Calculated properties

orthorhombic Zr3TiO8 (No. 38)
functional: r²SCAN
V/N: 11.0 Å3/atom

LiScO2 (I41/amd)
functional: vdW-DF
ΔEf: -3.26 eV atom⁻¹

tetragonal ScZnTlC2 (No. 115), using the ScZnInC2 cell parameters
functional: PBEsol
remark: doubtful
density of states within about 0.2 eV of the Fermi energy: 0.112 states/eV per atom

orthorhombic Pb2SSe (No. 25), uniaxial [010] strain of +0.5%
functional: PBE
longest center-to-vertex distance in the S coordination polyhedron: 3.221 Å
avg. transverse strain εT: -0.055 %

monoclinic In2Al2P3Bi (No. 6)
functional: MACE-MPA-0 (machine-learned potential)
ΔEf: -0.17 eV atom⁻¹

TaNb2C3 (Immm), +1.5% biaxial strain in the (001) plane
functional: SevenNet-0 (machine-learned potential)
V/N: 11.6 Å3/atom

L12 Fe3Ni
functional: PBEsol
net magnetic moment μ: 2.03 μB per atom

tetragonal InGaAs2 (No. 123)
functional: LAK
density of states within about 0.2 eV of the Fermi energy: 0.343 states/eV per atom
⟨vF⟩: 9.364 10⁵ m/s